At the r2SCAN+rVV10 level, cubic TaC (100) with a monoclinic Ir4Si5 (100) overlayer shows a work of separation per unit area of 2.27 J/m^2, a shortest interfacial contact distance of 1.88 Å and a work function of the film minus that of the substrate of 1.14 eV. According to r2SCAN+rVV10, 6H SiC (0001)B with a t-HfO2 (101) overlayer has a work of separation per unit area of 2.28 J/m^2, a shortest interfacial contact distance of 1.48 Å and an interface dipole of -0.98 eV. According to r2SCAN+rVV10, hexagonal BaAgP (10-10) with a tetragonal YSi2 (001) overlayer (remark: this method failed a lab check: work of separation) has a work of separation per unit area of 1.15 J/m^2. According to r2SCAN+rVV10, tetragonal Ba2TiSi2O8 (100) with a D019 Ti3Al (0001) overlayer has a shortest interfacial contact distance of 2.03 Å and an interface dipole of 1.44 eV. At the r2SCAN+rVV10 with HSE06 band edges level, 1L-SnSe2/1L-GaTe (remark: this method failed a lab check: barrier for holes) shows a valence band offset ΔEv (positive if lower in the top layer) of 0.769 eV. At the dielectric-dependent PBE0 level, amorphous Ta2O5 on monolayer MoSe2 (remark: a learned potential made the glass; this method failed its lab check) shows a calculated insulator band gap of 5.679 eV. At the r2SCAN+rVV10 level, trigonal Te (10-10) with a tetragonal Mo2B (101) overlayer shows a shortest interfacial contact distance of 2.26 Å and an interface dipole of -0.35 eV. According to r2SCAN+rVV10, TiO2 (100) [P4_2/mnm] with an orthorhombic BeSiN2 (100) overlayer has a work of separation per unit area of 2.43 J/m^2, a shortest interfacial contact distance of 1.65 Å and an interface dipole of -0.48 eV. According to HSE06 with spin–orbit coupling, Al0.625Ga0.375N/AlN on Al0.625Ga0.375N(0001) (remark: this method failed a lab check: barrier for holes) has a valence band offset ΔEv (positive if lower in the second layer) of 0.194 eV. At the r2SCAN+rVV10 level, Pm-3m ThTe(100) on Cmc21 WP2(111) shows a work of separation per unit area of 3.68 J/m^2, a shortest interfacial contact distance of 2.65 Å and a work function of the film minus that of the substrate of -0.66 eV. At the r2SCAN+rVV10 level, orthorhombic InGaN2 (010) [wurtzite (10-10)] with a tetragonal TmOI (001) overlayer shows a work of separation per unit area of 0.33 J/m^2, a shortest interfacial contact distance of 3.30 Å and an interface dipole of -0.66 eV. At the a dielectric-dependent hybrid with spin–orbit coupling level, an AgNbO3/SrTiO3 heterostructure on a (001) SrTiO3 substrate shows a valence band offset ΔEv (positive if lower in the second layer) of 0.602 eV, a calculated energy gap of the first layer of 2.178 eV and a calculated energy gap of the second layer of 3.447 eV. According to r2SCAN with hybrid band edges, a-Al0.8Y0.2O1.5 deposited on GaN (remark: a learned potential made the glass) has a valence-band offset ΔEv (barrier for holes from the semiconductor into the insulator) of 1.543 eV. At the a dielectric-dependent hybrid with spin–orbit coupling level, β-Al0.25In0.5Ga1.25O3/β-Ga2O3 on β-Al0.5In0.25Ga1.25O3(−201) shows a conduction band offset ΔEc (positive if lower in the first layer) of -0.004 eV, a calculated energy gap of the first layer of 4.653 eV and a calculated energy gap of the second layer of 4.977 eV. At the r2SCAN meta-GGA level, a LaC2/Ge (111) Schottky junction shows an energy per unit interface area of -0.12 J/m^2. According to r2SCAN meta-GGA, a Be4B/SiGe (110) Schottky junction has an energy per unit interface area of 1.29 J/m^2. According to r2SCAN+rVV10, trigonal La2O3 (0001) with a hexagonal Cr2AlC (0001) overlayer (remark: this method failed a lab check: work of separation) has a work of separation per unit area of 2.02 J/m^2. According to r2SCAN+rVV10, orthorhombic SiSe2 (100) with a rhombohedral Sb2Te3 (0001) overlayer has a work of separation per unit area of 0.15 J/m^2, a shortest interfacial contact distance of 3.76 Å and an interface dipole of 0.08 eV. According to r2SCAN+rVV10, tetragonal SrAu2O4 (112) with a tetragonal NbRu (110) overlayer (remark: this method failed a lab check: work of separation) has a work of separation per unit area of 5.67 J/m^2. According to HSE06 hybrid DFT, B in place of Si at the interface of SiO2 on Si(111), graded model (1.95×10¹⁴ per cm²) (remark: a nearly equal site gives another shift; an idealized interface; this method failed its lab check) has an energy change on moving the impurity from bulk silicon to the interface of -0.11 eV. At the r2SCAN+rVV10 level, hexagonal MoTe2 (0001) with an orthorhombic GeSe (100) overlayer shows a work of separation per unit area of 0.36 J/m^2, a shortest interfacial contact distance of 3.55 Å and an interface dipole of 0.06 eV. At the r2SCAN+rVV10 level, tetragonal AlInAs2 (100) [zincblende (110)] with a tetragonal Nd2O2Te (103) overlayer shows a work of separation per unit area of 0.94 J/m^2, a shortest interfacial contact distance of 1.82 Å and an interface dipole of -1.73 eV. According to r2SCAN+rVV10 with HSE06 band edges, the olivine-type BeAl2O4 (100)/Pt (111) interface has an n-type SBH of 5.95 eV. According to r2SCAN+rVV10, the litharge-type SnO (001)/Ir (111) interface has an interfacial distance of 2.26 Å.